First-principles data

Q: What does r²SCAN on HSE06 geometries give for a manganese-on-aluminum substitution in corundum (Al2O3) (charge -1, spin 5/2, about C3 symmetry, nucleus: Al with 6 O at 1.80 to 2.00 Å, 3.16 Å from the atom with the most spin, mean of 3 alike)?
A: The ²⁷Al nuclear quadrupole coupling constant (NQCC) is -4.05 MHz and the N↑ − N↓ in the atom's Voronoi cell is 0.003 electrons.

Q: What does r²SCAN ΔSCF on r²SCAN+rVV10 geometries give for a C atom (in C2H6N; bonded to 3 H and N; one of 2 alike) of the adsorbed product of the step W(NtBu)2(NMe2)2 → W(NtBu)2(NMe2)* + NMe2* on TiN(100) (clean surface) (areal coverage of 0.86 per square nanometer) (remark: not checked against measurements; the product may have lower forms)?
A: The initial-state part of the C 1s shift (relative to C bonded to 3 H and N in gaseous W(NtBu)2(NMe2)2, after adding the adsorbate-free surface's work function) is -0.38 eV.